Computed values

| crystal | space group | case | functional | remark | result |
|---|---|---|---|---|---|
| RbYS2 | R-3m | -3% biaxial strain in the (0001) plane, other dimensions held | PET-OMat-S (machine-learned potential) | - | ΔE vs. the undeformed cell 17.50 meV/atom; mean in-plane stress σ∥ (positive = tensile) -3.587 GPa |
| hexagonal diamond Si | No. 194 | uniaxial strain ∥ [112̄0]: +1.5% | r2SCAN | - | ΔE vs. the undeformed cell 2.520 meV/atom; uniaxial tensile stress (negative in compression) 2.664 GPa |
| C | No. 227 | +1% (001) biaxial strain | PET-MAD-S 1.6 (machine-learned potential) | - | ΔE vs. the undeformed cell 3.605 meV/atom; mean in-plane stress σ∥ (positive = tensile) 10.32 GPa |
| zinc-blende BeTe | - | +1.6% (001) biaxial strain, out-of-plane dimension fixed | PET-MAD-S 1.6 (machine-learned potential) | - | ΔE vs. the undeformed cell 4.654 meV/atom; mean in-plane stress σ∥ (positive = tensile) 1.954 GPa |
| Pt2Si | I4/mmm | +0.5% biaxial strain in the (001) plane | MACE-MPA-0 (machine-learned potential) | doubtful | ΔE vs. the undeformed cell 0.489 meV/atom; mean in-plane stress σ∥ (positive = tensile) 1.009 GPa |
| GaInP₂ | No. 156 | uniaxial strain ∥ [0001]: +1.2% | PET-OMAD-S (machine-learned potential) | - | ΔE vs. the undeformed cell 1.407 meV/atom; uniaxial tensile stress (negative in compression) 1.612 GPa |
| α-BeO | - | -1.5% (0001) biaxial strain, out-of-plane dimension fixed | r2SCAN | - | ΔE vs. the undeformed cell 6.250 meV/atom; mean in-plane stress σ∥ (positive = tensile) -9.303 GPa |
| AlBaSiH | No. 156 | uniaxial strain ∥ [0001]: -0.8% | revPBE+D3(BJ) | - | ΔE vs. the undeformed cell 0.256 meV/atom; uniaxial tensile stress (negative in compression) -0.449 GPa |
| Mg₂CaSb₂ | No. 164 | +0.5% (0001) biaxial strain | PBEsol | - | ΔE vs. the undeformed cell 0.398 meV/atom; mean in-plane stress σ∥ (positive = tensile) 0.475 GPa |
| antifluorite Mg₂Si | - | -0.75% (001) biaxial strain | PBEsol | - | ΔE vs. the undeformed cell 1.000 meV/atom; mean in-plane stress σ∥ (positive = tensile) -1.036 GPa |
| NaCl-type SrS | - | uniaxial strain ∥ [111]: +1.2% | PET-MAD-S 1.6+D3(BJ) (machine-learned potential) | - | ΔE vs. the undeformed cell 0.793 meV/atom; uniaxial tensile stress (negative in compression) 0.824 GPa |
| zinc-blende SiGe | F-43m | +0.5% biaxial strain in the (001) plane | Tersoff (force field) | - | ΔE vs. the undeformed cell 0.504 meV/atom; mean in-plane stress σ∥ (positive = tensile) 0.756 GPa |
| ZB GaAs | - | +2.4% [110] uniaxial strain, lateral dimensions fixed | GFN1-xTB (tight binding) | - | ΔE vs. the undeformed cell 4.153 meV/atom; uniaxial tensile stress (negative in compression) 2.228 GPa |
| AlInP₂ | No. 156 | -3% (0001) biaxial strain | GFN1-xTB (tight binding) | - | ΔE vs. the undeformed cell 19.55 meV/atom; mean in-plane stress σ∥ (positive = tensile) -4.566 GPa |
| gamma-MoC | P-6m2 | -1.5% uniaxial strain along [11-20] | PET-OMat-S (machine-learned potential) | - | ΔE vs. the undeformed cell 4.346 meV/atom; uniaxial tensile stress (negative in compression) -8.759 GPa |
| zinc-blende ZnSe | No. 216 | +1.5% (001) biaxial strain | PET-MAD-S 1.6 (machine-learned potential) | - | ΔE vs. the undeformed cell 2.644 meV/atom; mean in-plane stress σ∥ (positive = tensile) 1.191 GPa |
| hcp Re | No. 194 | +1.5% (101̄0) biaxial strain | EAM (force field) | - | ΔE vs. the undeformed cell 13.11 meV/atom; mean in-plane stress σ∥ (positive = tensile) 9.399 GPa |
| cristobalite-type BPO₄ | - | +1.5% (001) biaxial strain, out-of-plane dimension fixed | LDA | - | ΔE vs. the undeformed cell 1.570 meV/atom; mean in-plane stress σ∥ (positive = tensile) 1.603 GPa |
| B1 CaS | - | +1.5% (001) biaxial strain | PET-OMAD-S+D3(BJ) (machine-learned potential) | - | ΔE vs. the undeformed cell 4.599 meV/atom; mean in-plane stress σ∥ (positive = tensile) 2.218 GPa |
| SnSi₃ | No. 115 | uniaxial strain ∥ [100]: -0.8% | PET-OMat-S (machine-learned potential) | - | ΔE vs. the undeformed cell 0.534 meV/atom; uniaxial tensile stress (negative in compression) -0.882 GPa |
| 4H-Ag | P63/mmc | -4.5% biaxial strain in the (0001) plane, other dimensions held | r2SCAN | doubtful | ΔE vs. the undeformed cell 65.00 meV/atom |
| AuIn2 | Fm-3m | -1% biaxial strain in the (001) plane | r2SCAN | doubtful | ΔE vs. the undeformed cell 0.854 meV/atom |
| tetragonal LaC2 | I4/mmm | -1% biaxial strain in the (001) plane | SevenNet-0 (machine-learned potential) | - | ΔE vs. the undeformed cell 2.186 meV/atom; mean in-plane stress σ∥ (positive = tensile) -2.085 GPa |
| Zn₂MgO₃ | No. 139 | uniaxial strain ∥ [001]: -0.75% | PBEsol | - | ΔE vs. the undeformed cell 0.403 meV/atom |
| antifluorite Li2Se | Fm-3m | +1.5% biaxial strain in the (001) plane | SevenNet-0 (machine-learned potential) | - | ΔE vs. the undeformed cell 1.746 meV/atom; mean in-plane stress σ∥ (positive = tensile) 0.990 GPa |
| rock-salt NbC | - | uniaxial strain ∥ [110]: -1.2% | PET-OMAD-S (machine-learned potential) | - | ΔE vs. the undeformed cell 1.567 meV/atom; uniaxial tensile stress (negative in compression) -3.786 GPa |
| Nb₃Sb | No. 223 | -3.6% [001] uniaxial strain, lateral dimensions fixed | PBEsol | - | ΔE vs. the undeformed cell 26.47 meV/atom; uniaxial tensile stress (negative in compression) -13.93 GPa |
| Al₂AsSb | No. 115 | +2% (001) biaxial strain, out-of-plane dimension fixed | PBE | - | ΔE vs. the undeformed cell 8.450 meV/atom; mean in-plane stress σ∥ (positive = tensile) 2.374 GPa |
| rutile RuO₂ | - | uniaxial strain ∥ [110]: +2.25% | SevenNet-0 (machine-learned potential) | - | ΔE vs. the undeformed cell 3.295 meV/atom; uniaxial tensile stress (negative in compression) 4.469 GPa |
| LiF | No. 225 | uniaxial strain ∥ [001]: +3% | PET-MAD-S 1.6 (machine-learned potential) | - | ΔE vs. the undeformed cell 2.090 meV/atom; uniaxial tensile stress (negative in compression) 2.615 GPa |
| clausthalite (PbSe) | - | +1.5% (001) biaxial strain | WC | - | ΔE vs. the undeformed cell 5.353 meV/atom; mean in-plane stress σ∥ (positive = tensile) 2.038 GPa |
| AlGaN₂ | No. 123 | +2.4% (001) biaxial strain | PET-OMat-S (machine-learned potential) | - | ΔE vs. the undeformed cell 10.64 meV/atom; mean in-plane stress σ∥ (positive = tensile) 7.431 GPa |